Ti-N bond cleavage of TiF3-NHTi(OH)3 by aqueous HO2⁻ with retention of its O-O bond, as a cluster model of the oxidised surface of a nitride of Ti, 3 further explicit waters, etchant at 1 mol/L, a path on which the metal first binds the new group; LC-ωPBE-D3(BJ)/SMD//B3LYP-D4 (remark: this method missed its lab check; includes the metal's uptake of water; the metal may hold too few waters; forms with a further bridge, which can be much lower, were left out); Gibbs energy of the third intermediate relative to the separated reactants (with the bond whole and a new group other than water on the metal, 25 °C) -162.5 kJ/mol; Gibbs energy of the fourth transition state relative to the separated reactants (Ti-N breaks, 25 °C) -133.6 kJ/mol; Gibbs energy of the product complex relative to the separated reactants (25 °C) -216.9 kJ/mol
the aqueous cleavage of the Si-N bond of SiCl(OH)2-NHSiH3 (a cluster model of nitride with leftover Cl) by F⁻ with NH4⁺, 3 further explicit waters, etchant at 1 mol/L, its parts already together, associative path; ωB97M-V/SMD//B3LYP-D4 (remark: this method missed its lab check); Gibbs energy of the third intermediate relative to the separated reactants (adduct, 25 °C) 11.5 kJ/mol; Gibbs energy of the fourth transition state relative to the separated reactants (Si-N breaks, 25 °C) 20.3 kJ/mol; Gibbs energy of the product complex relative to the separated reactants (25 °C) -13.5 kJ/mol